compound & space group & system & theory & result \\
\hline
Ba2HgZnO4 & P4/mmm & +1% biaxial strain in the (001) plane & MACE-MPA-0 (machine-learned potential) & energy relative to the unstrained cell 1.560 meV/atom; mean in-plane stress, positive in tension 1.264 GPa \\
WTiO5 & Pmn21 & (001)-plane biaxial strain: -1.2% & PET-OMAD-S (machine-learned potential) & energy relative to the unstrained cell 3.214 meV/atom; mean in-plane stress, positive in tension -3.369 GPa \\
In6SbAs5 & P3m1 & ε = -3% along [0001], all other strain components zero & GFN1-xTB (tight binding) & energy relative to the unstrained cell 6.352 meV/atom; uniaxial stress, positive in tension -2.302 GPa \\
Ni3PdSi4 & Pm & (001)-plane biaxial strain: +0.75% & PET-OMat-S (machine-learned potential) & energy relative to the unstrained cell 1.019 meV/atom; mean in-plane stress, positive in tension 1.632 GPa \\
InGaO3 & R3c & +0.8% biaxial strain in the (0001) plane & r²SCAN & energy relative to the unstrained cell 1.826 meV/atom; mean in-plane stress, positive in tension 3.308 GPa \\
SiBr3 & C2/m & applied [100]–[010] shear of +2.25% & rev-vdW-DF2 & energy relative to the unstrained cell 0.360 meV/atom; shear stress 0.156 GPa \\
GaSc4YN6 & Cmmm & (010)-plane biaxial strain: -0.8% & PBEsol & energy relative to the unstrained cell 1.939 meV/atom; mean in-plane stress, positive in tension -3.419 GPa \\
AlScIn2N4 & R3m & (0001)-plane biaxial strain: +1% & SevenNet-0 (machine-learned potential) & energy relative to the unstrained cell 2.583 meV/atom; mean in-plane stress, positive in tension 3.539 GPa \\
Ni3Fe5 & Cmmm & (100)-plane biaxial strain: +1.2% & SevenNet-l3i5 (machine-learned potential) & energy relative to the unstrained cell 3.593 meV/atom; mean in-plane stress, positive in tension 4.273 GPa \\
PdAg2O2 & Immm & +3.6% (001) biaxial strain, out-of-plane dimension fixed & MACE-MPA-0 (machine-learned potential) & energy relative to the unstrained cell 22.92 meV/atom; mean in-plane stress, positive in tension 6.491 GPa \\
GaIn3Sb4 & Cm & (001)-plane biaxial strain: -1.5% & PBE & energy relative to the unstrained cell 3.291 meV/atom; mean in-plane stress, positive in tension -1.030 GPa \\
PbSiF6 & R-3 & +1% biaxial strain in the (10-10) plane & SevenNet-0 (machine-learned potential) & energy relative to the unstrained cell 0.330 meV/atom; mean in-plane stress, positive in tension 0.341 GPa \\